First-principles data

Crystal & Theory & Remark & hop frequency per pathway for crossing the descending step at 25 °C [s⁻¹] & hop frequency per pathway for crossing the descending step at 100 °C [s⁻¹] & hop frequency per pathway for crossing the descending step at 250 °C [s⁻¹] & hop frequency per pathway for crossing the descending step at 400 °C [s⁻¹] \\
\hline
a single Fe adatom at a B step (with a triangular microfacet) of Cu(111) & transition-state theory on r2SCAN+rVV10 & this method missed its lab check on barriers & 8.7 & 1800 & 750000 & 2.2e+07 \\
a single Ni adatom at a B step (with a triangular microfacet) of Ru(0001) & transition-state theory on RPBE with PBEsol's prefactor & the same calculation in r2SCAN+rVV10 missed its lab check on barriers & 31000 & 1.2e+06 & 7.4e+07 & 7.4e+08 \\
single Mo adatom at a triangular-microfacet step edge (B step) on the (0001) face of Mg & transition-state theory on r2SCAN+rVV10 & this method missed its lab check on barriers; the adatom is metastable, as it's lower once it enters or rearranges the surface; functionals disagree on its spin & 11000 & 500000 & 3.8e+07 & 4.2e+08 \\
single Pd adatom at a triangular-microfacet step edge (B step) on the (0001) face of Ti & transition-state theory on r2SCAN+rVV10 with PBEsol's prefactor & this method missed its lab check on barriers & 2.3e-09 & 3.6e-05 & 2.1 & 960 \\
a single Pt adatom at an A step (with a square microfacet) of Au(111) & transition-state theory on RPBE with r2SCAN+rVV10's prefactor & the same calculation in r2SCAN+rVV10 missed its lab check on barriers & 1000 & 74000 & 9.9e+06 & 1.5e+08 \\
Nb/Rh(100), single adatom at a close-packed step & transition-state theory on r2SCAN+rVV10 with PBEsol's prefactor & this method missed its lab check on barriers; the program warned about an electronic state; the slab's magnetism may be an artefact & 4.3e-19 & 6.3e-13 & 6.9e-06 & 0.054 \\
Pd/Nb(110), single adatom at a close-packed step & transition-state theory on RPBE with PBEsol's prefactor & the same calculation in r2SCAN+rVV10 missed its lab check on barriers; the slab's magnetism may be an artefact & 0.0023 & 2.3 & 5700 & 430000 \\
Nb/V(110), single adatom at a close-packed step & transition-state theory on r2SCAN+rVV10 with PBEsol's prefactor & this method missed its lab check on barriers & 1.2e-16 & 5.8e-11 & 0.00018 & 0.70 \\